| Formula | Symmetry | Functional | States at the Fermi level [per eV per atom] |
|---|---|---|---|
| MgPtO₂ | Cmmm | r2SCAN | 0.38 |
| Ca2Mg3Zn | P63/mmc | r2SCAN | 0.56 |
| ZrNi₂B₂ | Cmc2₁ | r2SCAN | 0.58 |
| Sc₄Ru₃Au | P4/mmm | r2SCAN | 0.41 |
| MnRh₅Ir₂ | I4/mmm | r2SCAN | 0.91 |
| InCrSe₂ | R3m | r2SCAN | 0.15 |
| Y₄Sb₃Te | Pm3̄m | r²SCAN+rVV10 | 0.24 |
| Rb₄LiCd₃F₁₂ | Im3̄m | r2SCAN | 0.28 |
| ScPt₅Al | P4/mmm | r2SCAN | 0.58 |
| Co2Ni2Pt7 | P-1 | r2SCAN | 0.79 |
| NbNiAl | I4mm | r2SCAN | 0.54 |
| YNi₂Al₃ | P6/mmm | r2SCAN | 0.36 |
| Zr4InBi2 | I-42d | r2SCAN | 0.79 |
| CaLaIn₂ | P4/mmm | r2SCAN | 0.52 |
| Y₃Co₂Ni | P4/mmm | r2SCAN | 0.42 |
| Fe₈Ir | I4/mmm | r2SCAN | 0.67 |